Calculated properties

Within DD-RSH-CAM, Sn_Ga in ordered Ga0.875Al0.125As in F-43m, no. 216 (chemically ordered alloy, 4a site, 4 As neighbors, mean bond length 2.46 Å) (remark: this method missed its lab check) is found to have a maximum stable charge state of 1 e and a lowest charge state that is stable of 0.00 e.
Within r2SCAN with HSE06 band edges, Y_Al in normal spinel magnesium aluminate is found to have a maximum stable charge state of 1 e and a lowest charge state that is stable of 0.00 e.
Within HSE06, Ag_i in zinc-blende ZnS (remark: a lower state may be missing; a charge may not be stable; a further charge may be stable; this method missed its lab check) is found to have a maximum stable charge state of 1 e and a lowest charge state that is stable of -1 e.
Within HSE06, Fe on Bi's site in BiSbTe3 in P2/m (an ordered alloy) (remark: a further charge may be stable; this method missed its lab check) is found to have a maximum stable charge state of 0.00 e and a lowest charge state that is stable of -1 e.
Ta_Ga in ordered Ga0.75Al0.25P in P-43m, no. 215 (ordered phase of the alloy) was studied in DD-RSH-CAM, where its maximum stable charge state equals 2 e.
Cu_i in rock-salt lead selenide in Fm-3m, no. 225 was studied in HSE06 (remark: a lower state may be missing; this method missed its lab check), where its maximum stable charge state equals 1 e and its lowest charge state that is stable equals 0.00 e.
Pb_Hf in CdI2-type hafnium disulfide was studied in r2SCAN+rVV10 with HSE06 band edges (remark: a lower state may be missing), where its maximum stable charge state equals 0.00 e.
Pd_Y in yttrium aluminum garnet (YAG) was studied in DD-RSH-CAM (remark: the carriers may be the host's own; a charge may not be stable; a further charge may be stable), where its maximum stable charge state equals 2 e and its lowest charge state that is stable equals -3 e.
Ag_Ba in rhombohedral barium titanate was studied in DD-RSH-CAM (remark: a further charge may be stable; this method missed its lab check), where its maximum stable charge state equals 1 e and its lowest charge state that is stable equals -1 e.
Within r2SCAN with HSE06 band edges, Co_i in cubic scandium oxide in Ia-3, no. 206 (remark: a lower state may be missing; a charge may not be stable; the carriers may be the host's own) is found to have a maximum stable charge state of 4 e.
Au_i in ordered Ga0.25Al0.75P in P-43m, no. 215 (ordered phase of the alloy) was studied in r2SCAN with HSE06 band edges (remark: a lower state may be missing), where its maximum stable charge state equals 1 e and its lowest charge state that is stable equals -1 e.
Ir_Ga in 3C-gallium phosphide was studied in r2SCAN with HSE06 band edges (remark: a charge may not be stable), where its maximum stable charge state equals 2 e.
Within DD-RSH-CAM, Rh on Ca's site in CaF2 in Fm-3m (remark: a further charge may be stable; the carriers may be the host's own; a charge may not be stable) is found to have a maximum stable charge state of 3 e.
Ca_Zr in zirconium silicate in I4_1/amd, no. 141 was studied in HSE06 (remark: a further charge may be stable), where its maximum stable charge state equals 0.00 e and its lowest charge state that is stable equals -2 e.
Within r2SCAN with HSE06 band edges, W_i in ordered Mg0.25Zn0.75Se in P-43m, no. 215 (ordered phase of the alloy) (remark: a lower state may be missing) is found to have a maximum stable charge state of 3 e and a lowest charge state that is stable of -1 e.
Zn on Si's site in diamond cubic Si in Fd-3m was studied in HSE06, where its maximum stable charge state equals 0.00 e and its lowest charge state that is stable equals -2 e.
Within r2SCAN with HSE06 band edges, Mg on Al's site in InAl3As4 in P-43m (an ordered alloy) (remark: this method missed its lab check) is found to have a maximum stable charge state of 0.00 e and a lowest charge state that is stable of -1 e.
Pd_In in ordered In0.5Al0.5P in P-4m2, no. 115 was studied in HSE06, where its maximum stable charge state equals 1 e and its lowest charge state that is stable equals -2 e.
Within HSE06, Ru_In in ordered In0.25Al0.75P in P-43m, no. 215 (ordered phase of the alloy) is found to have a maximum stable charge state of 1 e.
Cr_Zn in ordered Mg0.5Zn0.5Se in P-4m2, no. 115 (ordered phase of the alloy) was studied in HSE06 (remark: this method missed its lab check), where its maximum stable charge state equals 1 e and its lowest charge state that is stable equals -1 e.
Within HSE06, Ag_i in alpha-germanium selenide (remark: a lower state may be missing; this method missed its lab check) is found to have a maximum stable charge state of 1 e and a lowest charge state that is stable of -1 e.
Interstitial K in zinc-blende GaSb in F-43m was studied in DD-RSH-CAM (remark: a lower state may be missing; this method missed its lab check), where its maximum stable charge state equals 1 e and its lowest charge state that is stable equals 0.00 e.
Ni on Ge's site in rutile GeO2 in P42/mnm was studied in HSE06 (remark: this method missed its lab check), where its maximum stable charge state equals 0.00 e and its lowest charge state that is stable equals -2 e.
Na_Bi in tellurobismuthite (bismuth telluride) was studied in HSE06 (remark: a further charge may be stable; this method missed its lab check), where its maximum stable charge state equals 0.00 e and its lowest charge state that is stable equals -2 e.
Ta_i in ordered AlSb0.75As0.25 in P-43m, no. 215 (ordered phase of the alloy) was studied in DD-RSH-CAM (remark: a lower state may be missing; this method missed its lab check), where its maximum stable charge state equals 2 e and its lowest charge state that is stable equals 0.00 e.
Cd_In in ordered In0.75Al0.25As in P-43m, no. 215 (ordered phase of the alloy) was studied in r2SCAN+rVV10 with HSE06 band edges (remark: this method missed its lab check), where its maximum stable charge state equals 0.00 e and its lowest charge state that is stable equals -1 e.
Er_Hf in zircon-type hafnium silicate was studied in HSE06 (remark: a lower state may be missing; a further charge may be stable; not checked against measurements), where its maximum stable charge state equals 1 e and its lowest charge state that is stable equals -1 e.
Within HSE06, Nb_Zn in ordered Mg0.125Zn0.875Se in F-43m, no. 216 (ordered-alloy cell, site 4b, Se coordination number 4, mean interatomic distance to these Se atoms 2.47 Å) (remark: a charge may not be stable) is found to have a maximum stable charge state of 3 e.
Within r2SCAN with HSE06 band edges, Sc_Y in rhombohedral yttrium oxyfluoride in R-3m, no. 166 (remark: a further charge may be stable) is found to have a maximum stable charge state of 0.00 e.
Gd_Sr in Aurivillius-phase strontium bismuth tantalate in Cmc2_1, no. 36 was studied in HSE06 (remark: a further charge may be stable; this method missed its lab check), where its maximum stable charge state equals 1 e and its lowest charge state that is stable equals 0.00 e.
Within r2SCAN+rVV10 with HSE06 band edges, Sn_Se in ordered GeSe0.75S0.25 in P-1, no. 2 (ordered compound, not a random alloy, Wyckoff site 2i, 3 × Ge at d_avg = 2.57 Å) (remark: a further charge may be stable; a charge may not be stable) is found to have a maximum stable charge state of 4 e.
Within DD-RSH-CAM, Pt_Zr in ordered Hf0.5Zr0.5O2 in P-1, no. 2 (ordered phase of the alloy) (remark: the carriers may be the host's own; a charge may not be stable) is found to have a maximum stable charge state of 2 e.